First-principles data

With DFT (r2SCAN), we obtain for InAg₂Y₃ [#123] a formation energy of -0.44 eV/atom.

With DFT (PBEsol), we obtain for a neutral Sn antisite on the Pt site (SnPt) in Pt₂Sn₂S₇Te [#8] (supercell size: 24 atoms, reference: pure elements) a formation energy of 0.09 eV.